Crystal	Space group	Case	Theory	Remark	Energy difference ΔE with respect to the Im-3m ordered configuration [meV/atom]
Ru3RhAl4	P4/mmm, tetragonal	ordered P4/mmm structure with 33% unlike-atom pairs	LDA (VWN)	doubtful: it includes the strain energy of another functional's geometry	-3.853